DFT results

formula; space group; system; functional; remark; result
Al4TiGeO10; #38; Si_Al center (site 2 of 2), 25% Si substitution; PBEsol; doubtful; "net spin moment of the cell 0.144 μB; largest spin moment on one atom 0.149 μB"
LaTeSe2O(100); #129; 8.2 Å slab; PBEsol; -; surface energy 0.66 J/m²
Pd4Zn2GaSn; #123; Pd_Zn^{×} center (14-fold site), calculated in a cell of 32 atoms; PBEsol; doubtful: the average over energy may be far from the value at the Fermi level itself, and can even change the other way; density of states within about 0.4 eV of the Fermi level 0.373 states/eV per atom
ZnMnSiO5; P-1; Fe substituting for Mn (site 1 of 2), 1 in 4; r²SCAN+rVV10; not the ground state; "net spin moment of the cell 13 μB; largest spin moment on one atom 3.195 μB"
Ta5Al3; #69; v_Ta^{×} center (11-fold site), calculated in a cell of 32 atoms; r²SCAN; -; density of states within about 0.4 eV of the Fermi level 0.500 states/eV per atom
SrMgPdAg; #160; -; r²SCAN-L; -; "density of states within about 0.2 eV of the Fermi level 0.394 states/eV per atom; mean Fermi velocity 7.120 10⁵ m/s"
Si2GeSn; Fmm2; (110) surface, 13.0 Å film, hydrogen-capped; optB86b-vdW; -; ionization potential 4.55 eV
CaYIr2Ga; Imm2; (010) surface, 8.6 Å film; PBEsol; -; surface energy 1.60 J/m²
GeCu2O4; #15; Sn_Ge center, 1 of 4 replaced; r²SCAN; -; substitution energy 0.73 eV
Ag8Sb(110); #139; 12.3 Å slab; r²SCAN; -; "mean distance to the nearest neighbour 2.862 Å; distance between the film's outermost nuclei 10.27 Å; shortest distance between two atoms 2.840 Å"
Hf2Se3; #11; -; OFR2; doubtful: it includes the strain energy of another functional's geometry; energy of formation -1.35 eV per atom
Cs2SnBrCl3I2; #42; -; M06-SX; -; mean electron mass 0.41 electron masses
MgCd3SSe3; Cm; (010) surface, 4.2 Å film; PBEsol+D3(BJ); doubtful: it includes the strain energy of another functional's geometry; surface energy 0.58 J/m²
Ca3AlO; Pm-3m; Zn substituting for Ca, 1 in 24; MACE-MPA-0 (machine-learned potential); -; substitution energy 1.44 eV
Ga6NAs4Sb; #8; v_As^{×} center (site 2 of 4), calculated in a cell of 36 atoms; LDA; -; density of states within about 0.4 eV of the Fermi level 0.137 states/eV per atom
Y2IrGa3; #194; -; PBEsol; -; lowest optical phonon at the zone centre (negative if imaginary) 87.52 cm⁻¹